Calculated properties

Calculations on the gas-phase protolysis Mo(CH2CHCH2)Cp(CO)2 + N2H4 → Mo(CH2CHCH2)(NH2NH)(CO)2 + CpH with transition-state theory with Eckart tunneling on r²SCAN-D4//ωB97X-D3(BJ) (remark: the same calculation in ωB97M-V missed its lab check on rates) yield a log10 of the rate constant in cm³ molecule⁻¹ s⁻¹ (100 °C, high-pressure limit) of -30.6, a log10 of the rate constant in cm³ molecule⁻¹ s⁻¹ (200 °C, high-pressure limit) of -27.2, a log10 of the rate constant in cm³ molecule⁻¹ s⁻¹ (300 °C, high-pressure limit) of -25.0 and a log10 of the rate constant in cm³ molecule⁻¹ s⁻¹ (400 °C, high-pressure limit) of -23.4.